A surface Zr atom (bonded to 6 O, and to N of the adsorbate; 1.5 Å below the adsorbate-free surface's top heavy atom) beside the adsorbed product of the step O-Zr(C5H5)(NMe2)2* → O-ZrH(C5H5)(NMe2)* + MeN=CH2 (earlier: ZrCp(NMe2)3 binds at O-H and loses NMe2 as HNMe2) on hydroxyl-covered monoclinic ZrO2(-111) with a bridging OH density of 4.5 × 10¹⁴ cm⁻² (adsorption density 0.75 nm⁻²) was studied in PBEsol ΔSCF on r2SCAN+rVV10 geometries (remark: its lab check passed, but had no case like this; the product may have lower forms; less sure for a transition metal in a compound), where its core-level Zr 3d5/2 binding-energy shift (relative to the substrate's own line) equals -0.07 eV.